Computed values

Al3Au2Y in No. 191
functional: r²SCAN
volume: 18.6 Å³ per atom

Bi4Ca2Sb in No. 139
functional: r2SCAN+rVV10
states at the Fermi level per eV per atom of its element (Ca 3d): 0.24
states at the Fermi level per eV per atom of its element (Bi 6s): 0.036
states at the Fermi level per eV per atom of its element (Bi 6p): 0.50
states at the Fermi level per eV per atom of its element (Sb 5s): 0.065
states at the Fermi level per eV per atom of its element (Sb 5p): 0.51